Calculated properties

PBEsol predicts that a neutral vacant aluminum site in AlSi₂O₆ in C222 (36-atom cell, chemical potentials of the pure elements) has a formation energy E_f of 14.80 eV. PBEsol predicts that a neutral vacant arsenic site (next to 3 Hf and 3 Sr) in SrHf₃As₄ in P6₃/mmc (48-atom cell, chemical potentials of the pure elements) has a formation energy E_f of 2.90 eV. r2SCAN gives a neutral palladium antisite on the germanium site in La₃PdSn₃Ge₂ in P31m (27-atom cell, chemical potentials of the pure elements) a formation energy E_f of -0.80 eV. N12 gives a neutral vacant gallium site in In₂Ga₂PAs₃ in Fmm2 (32-atom cell, chemical potentials of the pure elements) (remark: doubtful: it includes the strain energy of another functional's geometry) a formation energy E_f of 3.53 eV. PBEsol predicts that a neutral Zn vacancy in Sc4Pt2AgZn in R-3m (32-atom cell, from the pure elements) has a formation energy E_f of 0.85 eV. PBEsol predicts that a neutral vacant iridium site in V₆IrGe in Pm3̄ (32-atom cell, chemical potentials of the pure elements) has a formation energy E_f of 5.08 eV. r2SCAN gives a neutral native zirconium interstitial in Zr₂TaC₂ in C2/c (30-atom cell, chemical potentials of the pure elements) a formation energy E_f of 4.79 eV. PBEsol predicts that a neutral tellurium antisite on the bismuth site in Y₄BiTe₃ in Cmmm (32-atom cell, chemical potentials of the pure elements) has a formation energy E_f of -0.70 eV.